Computed values

With r2SCAN meta-GGA, we obtain for Ir2AgCuAl12 (P3m1) (at 5 GPa) a volume of 15 Å³/atom.
With r2SCAN meta-GGA, we obtain for NbWCr2N2 (P4/nmm) (-0.75% biaxial strain in the (100) plane) a density of states within about 0.4 eV of the Fermi level of 0.379 states/eV per atom, an energy relative to the unstrained cell of 2.128 meV/atom and a mean in-plane stress, positive in tension of -4.228 GPa.
Calculations on ordered Ga$_{0.5}$Al$_{0.5}$As (Cm, monoclinic) with DFT-LDA yield a hole mass (harmonic mean over directions) of 0.140 m_e.
With GFN1-xTB (tight binding), we obtain for TiO2 (P6222) (-2% biaxial strain in the (10-10) plane) (remark: doubtful) a hole mass (harmonic mean over directions) of 2.618 m_e. Experimentally, unstrained TiO2 (anatase, I41/amd) has a hole mass of 0.8 m_e (298 K).
With r²SCAN+rVV10, we obtain for GaB$_{3}$N$_{2}$As$_{2}$ (P3m1, trigonal) a lattice constant a of 3.130 Å, a lattice constant c of 12.64 Å, a density of 4.338 g/cm³ and a mean distance to the nearest neighbour of 1.862 Å.
With GGA-PBEsol, we obtain for CsSrBr$_{3}$ (cesium strontium bromide) (Pnma, orthorhombic) (remark: doubtful) a hole mass (harmonic mean over directions) of 5.815 m_e.
With r2SCAN meta-GGA, we obtain for Nb$_{2}$W$_{3}$C$_{2}$N$_{3}$ (P$\bar{6}$m2, hexagonal) (-1% biaxial strain parallel to (0001)) a density of states within about 0.2 eV of the Fermi level of 0.241 states/eV per atom, an energy relative to the unstrained cell of 5.689 meV/atom and a mean in-plane stress, positive in tension of -8.227 GPa.
With HSE06 hybrid DFT, we obtain for a sheet of VSSe (remark: doubtful) an ionization energy of 6.7 eV.